Crystal & Space group & System & Functional & Remark & Result \\
\hline
rubidium palladium fluoride (Rb₂PdF₅) & No. 123 & biaxial ε_∥ = +1.2%, (100) plane & r2SCAN & - & lowest optical phonon at the zone centre (negative if imaginary) 51.76 cm⁻¹ \\
YAu2Ge2 & I4/mmm & at 3 GPa & HSEsol & - & lowest optical phonon at the zone centre (negative if imaginary) 44.53 cm⁻¹ \\
GaAlTe2 & Pnma & - & PBEsol & - & lowest optical phonon at the zone centre (negative if imaginary) 17.43 cm⁻¹ \\
AgCuTlInTe₄ & No. 82 & - & PET-OMat-S (machine-learned potential) & - & lowest optical phonon at the zone centre (negative if imaginary) 35.03 cm⁻¹ \\
intermetallic VIr₅ & No. 65 & - & MACE-MPA-0 (machine-learned potential) & - & lowest optical phonon at the zone centre (negative if imaginary) 93.32 cm⁻¹ \\
yttrium aluminum nitride (YAl₂N₃) & No. 44 & - & PBEsol & - & lowest optical phonon at the zone centre (negative if imaginary) 168.5 cm⁻¹; mean electronic relative permittivity 5.929; long-wavelength refractive index (mean over directions) 2.435 \\
PbTe & P63/mmc & +2.4% biaxial strain in the (11-20) plane, other dimensions held & GFN1-xTB (tight binding) & - & lowest optical phonon at the zone centre (negative if imaginary) -43.93 cm⁻¹ \\
yttrium rhodium nickel boride (YRh₂NiB) & No. 123 & uniaxial [100] strain of +1% & HSE06 & - & lowest optical phonon at the zone centre (negative if imaginary) 104.2 cm⁻¹ \\
orthorhombic YInO₃ & - & strained +1.5% in shear between [001] and [010] & r2SCAN & - & lowest optical phonon at the zone centre (negative if imaginary) 48.22 cm⁻¹; mean electronic relative permittivity 4.222; long-wavelength refractive index (mean over directions) 2.055 \\
Mn4Pt3Ni & P4/mmm & on the lattice of Mn4Co3Ni & r2SCAN & - & lowest optical phonon at the zone centre (negative if imaginary) 93.08 cm⁻¹ \\
intermetallic Lu₂Ru₃Pt & No. 166 & - & SevenNet-0 (machine-learned potential) & - & lowest optical phonon at the zone centre (negative if imaginary) 57.18 cm⁻¹ \\
Al₂In₂N₂PAs & No. 25 & biaxial ε_∥ = +1%, (100) plane & MACE-MPA-0 (machine-learned potential) & doubtful: it relaxed to a cell whose proportions differ from the given one's by over 8% & lowest optical phonon at the zone centre (negative if imaginary) 65.43 cm⁻¹ \\
Sr₂Ag₂PAs & No. 187 & - & PET-MAD-S 1.6+D3(BJ) (machine-learned potential) & - & lowest optical phonon at the zone centre (negative if imaginary) 65.65 cm⁻¹ \\
magnesium cadmium mercury sulfide (MgCd₂Hg₂S₅) & No. 160 & - & PBEsol & - & lowest optical phonon at the zone centre (negative if imaginary) 20.34 cm⁻¹ \\
ZnSn₂C₃N₆ & No. 12 & at 16 GPa & PBEsol & - & lowest optical phonon at the zone centre (negative if imaginary) -160.6 cm⁻¹ \\
intermetallic CaLu₂Ru & No. 123 & - & PBEsol & - & lowest optical phonon at the zone centre (negative if imaginary) 66.85 cm⁻¹; resistivity from phonons at 300 K (in the basal plane) 15.79 μΩ cm; resistivity from phonons at 300 K (along c) 10.26 μΩ cm; electron-phonon coupling constant λ 0.103; electrons' mean free path at 300 K 19.45 nm \\